Simulation summary

crystal	system	functional	remark	result
elementary step Ru(cyclo[CH₂CHCHCHCHCH])(ads) → Ru(ads) + cyclo[CH₂CHCHCHCHCH](ads) on the Ru(0001) surface	-	harmonic transition-state theory on optB88-vdW//rev-vdW-DF2	the same calculation in rev-vdW-DF2 missed its lab check on barriers; the path may rise further; only an estimate, as no saddle converged	log10 of the forward rate constant in s⁻¹ (200 °C) 3.8; log10 of the forward rate constant in s⁻¹ (300 °C) 5.3; log10 of the forward rate constant in s⁻¹ (400 °C) 6.3; log10 of the backward rate constant in s⁻¹ (300 °C, per site at unit coverages) 1.3
the reaction Mo(C6H6)* + O* → Mo* + cyclo[CH(O)CHCHCHCHCH]* on Mo(111)	-	harmonic transition-state theory on rev-vdW-DF2	this method missed its lab check on barriers; the saddle is only one stage's, and another may be higher; DFT didn't follow the whole path	log10 of the forward rate constant in s⁻¹ (200 °C, per site at unit coverages) -6.8; log10 of the forward rate constant in s⁻¹ (300 °C, per site at unit coverages) -3.6; log10 of the forward rate constant in s⁻¹ (400 °C, per site at unit coverages) -1.3; log10 of the backward rate constant in s⁻¹ (300 °C, per site at unit coverages) 11.1
surface step Al(CH₃)₃* + ScI₃* → Al(CH₃)₃I* + ScI₂* on the Al/Sc-terminated (111) face of Al₃Sc	-	harmonic transition-state theory on rev-vdW-DF2	this method missed its lab check on barriers; the saddle is only one stage's, and another may be higher; DFT didn't follow the whole path	log10 of the forward rate constant in s⁻¹ (200 °C, per site at unit coverages) 2.9; log10 of the forward rate constant in s⁻¹ (300 °C, per site at unit coverages) 4.9; log10 of the forward rate constant in s⁻¹ (400 °C, per site at unit coverages) 6.3
conversion of adsorbed CH₂CCHCH and adsorbed oxygen into adsorbed CHCHCCH and adsorbed OH on Rh(111)	-	harmonic transition-state theory on RPBE//rev-vdW-DF2	-	log10 of the forward rate constant in s⁻¹ (200 °C, per site at unit coverages) -1.6; log10 of the forward rate constant in s⁻¹ (300 °C, per site at unit coverages) 1.0; log10 of the forward rate constant in s⁻¹ (400 °C, per site at unit coverages) 2.8; log10 of the backward rate constant in s⁻¹ (300 °C, per site at unit coverages) 3.2
the reaction Al(acac)(CH3)* → Al(CH3)* + acac* on Al/Co-terminated CoAl(110)	acac: acetylacetonate	harmonic transition-state theory on RPBE//rev-vdW-DF2	the program warned about an electronic state; the saddle has no imaginary mode on a rigid slab; DFT didn't follow the whole path	log10 of the forward rate constant in s⁻¹ (200 °C) 4.4; log10 of the forward rate constant in s⁻¹ (300 °C) 6.1; log10 of the forward rate constant in s⁻¹ (400 °C) 7.2
reaction Ir(EtCp)(CO)* → Ir(CO)* + (EtCp)* on Ir(111)	-	harmonic transition-state theory on RPBE//rev-vdW-DF2	-	log10 of the forward rate constant in s⁻¹ (200 °C) 0.0; log10 of the forward rate constant in s⁻¹ (300 °C) 2.1; log10 of the forward rate constant in s⁻¹ (400 °C) 3.5; log10 of the backward rate constant in s⁻¹ (300 °C, per site at unit coverages) 8.4
elementary step Si₂* → 2 Si* on IrAl(110) with mixed Al/Ir termination	-	harmonic transition-state theory on r2SCAN+rVV10//rev-vdW-DF2	the same calculation in rev-vdW-DF2 missed its lab check on barriers; the saddle is mainly another motion than the bond's breaking	log10 of the forward rate constant in s⁻¹ (200 °C) 11.2; log10 of the forward rate constant in s⁻¹ (300 °C) 11.5; log10 of the forward rate constant in s⁻¹ (400 °C) 11.6; log10 of the backward rate constant in s⁻¹ (300 °C, per site at unit coverages) 4.5
surface reaction SiH₄_ad → SiH₃_ad + H_ad on Si-terminated MoSi₂(112) (tetragonal phase) in the presence of 12.1 coadsorbed O per nm²	surface cell area 1.24 nm²	harmonic transition-state theory on rev-vdW-DF2	this method missed its lab check on clean surfaces' barriers; the surface itself rearranges; the layer has a lower arrangement that the search missed; the barrier may be too high, as the path starts above the reactants' lowest state; the layer rearranges into a higher form than its reference, and a lower one may exist; may include a further rebuilding of the surface	log10 of the forward rate constant in s⁻¹ (200 °C) -1.2; log10 of the forward rate constant in s⁻¹ (300 °C) 1.1; log10 of the forward rate constant in s⁻¹ (400 °C) 2.8; log10 of the backward rate constant in s⁻¹ (300 °C, per site at unit coverages) 1.7
step NH₃* + Br* → NH₂* + HBr* on Al₃Ti(110) with Al termination	-	harmonic transition-state theory on RPBE//rev-vdW-DF2	a lower path, on which other bonds change too, may exist; a lower minimum lies just before the saddle	log10 of the forward rate constant in s⁻¹ (200 °C, per site at unit coverages) -2.4; log10 of the forward rate constant in s⁻¹ (300 °C, per site at unit coverages) 0.1; log10 of the forward rate constant in s⁻¹ (400 °C, per site at unit coverages) 1.8
reaction Mo((CH3)3CN)2(N(CH3)2)2(NH2)* → Mo((CH3)3CN)2(N(CH3)2)2(NH)* + H* on Mo/N-terminated β-Mo2N(001)	-	harmonic transition-state theory on rev-vdW-DF2	this method missed its lab check on barriers	log10 of the forward rate constant in s⁻¹ (200 °C) 2.1; log10 of the forward rate constant in s⁻¹ (300 °C) 4.2; log10 of the forward rate constant in s⁻¹ (400 °C) 5.7; log10 of the backward rate constant in s⁻¹ (300 °C, per site at unit coverages) 2.1
reaction Ni(tmeda)Cl2* + Si* → Ni(tmeda)Cl* + SiCl* on Ni/Si-terminated NiSi(111)	tmeda: tetramethylethylenediamine	harmonic transition-state theory on RPBE//rev-vdW-DF2	the surface itself rearranges; a much lower path may exist; only an estimate, as no saddle converged; further bonds break past the saddle	log10 of the forward rate constant in s⁻¹ (200 °C, per site at unit coverages) -2.8; log10 of the forward rate constant in s⁻¹ (300 °C, per site at unit coverages) -0.1; log10 of the forward rate constant in s⁻¹ (400 °C, per site at unit coverages) 1.9; log10 of the backward rate constant in s⁻¹ (300 °C, per site at unit coverages) -12.0
F loss from SiFI₂* to give SiI₂* and F* on Si-terminated C49-TiSi₂(021) (a axis shortest, b axis longest)	-	harmonic transition-state theory on optB88-vdW//rev-vdW-DF2	the same calculation in rev-vdW-DF2 missed its lab check on barriers; the surface itself rearranges; only an estimate, as no saddle converged	log10 of the forward rate constant in s⁻¹ (200 °C) 6.4; log10 of the forward rate constant in s⁻¹ (300 °C) 7.5; log10 of the forward rate constant in s⁻¹ (400 °C) 8.3